{"compound": "interstitial O near the interface of amorphous Hf0.5Zr0.5O2 on amorphous SiO2", "system": "4.0 Å into the amorphous Hf0.5Zr0.5O2 from interface 1, bonded to 3 Hf + 1 O at charge +2, bonded to 1 Hf + 1 Si at charge -2", "method": "HISS", "remark": "one site in one model; includes a wider rearrangement of the stack; the defect moves or rebonds away from this site; not converged with the cell's size; its depth differs with its charge; the same calculation in HSE06 missed its lab check", "Fermi level above the amorphous Hf0.5Zr0.5O2 VBM at which charge states 0 and -2 have equal formation energy [eV]": 2.01}